Crystal	Case	Method	Remark	out-of-plane IR intensity per cell [km/mol]
β-Si3N4(0001) with 6.0 NH2 and 6.0 NH per nm²	band of the Si-N stretch of NH2 bonded to Si (3 modes per cell) at the reacting site before the step N-H* + Mo(NtBu)2(NMe2)2 → N-Mo(NtBu)2(NMe2)* + HNMe2, 1.5 nm² cell	GGA-PBEsol	not checked against measurements	54
clean Si(001)-2×1	band of the As-H stretch of AsH2 bonded to Si (the higher in wavenumber of 2 such; one mode per cell) at the reacting site after the step AsH3(g) → AsH2* + H* (at the two atoms of one dimer (bare Si and bare Ge)), 2.4 nm² cell	GGA-PBEsol	not checked against measurements; the product may have lower forms	3.2